Simulation summary

Compound, Symmetry, Functional, Remark, net spin moment [μB/atom]
orthorhombic RbBe2CN3, #63, r2SCAN+rVV10, -, 0.00
cubic KBaOs2O6, #225, r2SCAN meta-GGA, -, 0.00
spinel Co2TiO4, Fd-3m, r2SCAN+U, -, 0.86
monoclinic CsCr5Te3Se5, #8, r2SCAN meta-GGA, -, 1.07
tetragonal ZnMnO2, #115, r2SCAN+U, -, 0.00
Rb2PdBiAs, Ama2, r2SCAN meta-GGA, -, 0.00
rhombohedral BaLaCoPdO6, #148, r2SCAN+U, the magnetic order is undecided, 0.20
NaGd2CF3, R3m, DFT (PBE), -, 0.00
monoclinic ordered AuTe0.5Se0.5, #8, r2SCAN+D4, -, 0.00
monoclinic NaFe2Se2, #12, r2SCAN meta-GGA, -, 0.00
monoclinic ordered PdSe0.5S1.5, #9, r2SCAN+rVV10, -, 0.00
triclinic BeHPO4·5H2O, #1, r2SCAN meta-GGA, -, 0.00
tetragonal NaAlSi, #129, r2SCAN meta-GGA, -, 0.00
monoclinic Rh11Pt7B2, #6, r2SCAN meta-GGA, -, 0.00
tetragonal ordered Mg0.5Zn0.5S, #92, DFT (PBE), -, 0.00
triclinic Li8Tc6O25, #1, r2SCAN meta-GGA, -, 0.00
tetragonal Ti2Sn, #139, DFT (PBE), -, 0.00
rhombohedral BaNi2(AsO4)2, #148, r2SCAN meta-GGA, -, 0.00
tetragonal Na2GaH5, #122, r2SCAN meta-GGA, -, 0.00
tetragonal CsLiSe, #129, HSEsol, -, 0.00
orthorhombic RbTaB2O6, #63, r2SCAN meta-GGA, -, 0.00
tetragonal ordered Cs0.5Li0.5H, #129, DFT (PBE), -, 0.00
YbIn2Se4, Cccm, r2SCAN+rVV10, -, 0.00
Th2SbON, I-4m2, r2SCANh, -, 0.00
Cs3Li3TeSe2, Pmmn, HSEsol, -, 0.00
tetragonal LiZnNiF6, #102, r2SCAN+U, the magnetic order is undecided, 0.11
rhombohedral BaAc2Ge2O8, #166, r2SCAN meta-GGA, -, 0.00
orthorhombic TlFe2Te2, #65, r2SCAN meta-GGA, -, 0.00
monoclinic Sr2InTaO6, #12, HSE06 hybrid DFT, -, 0.00
La3AlC, Pm-3m, r2SCAN+rVV10, -, 0.00
orthorhombic PbMn2ThO6, #26, r2SCAN+rVV10, -, 0.80
tetragonal CuBeS2, #122, DFT (PBE), -, 0.00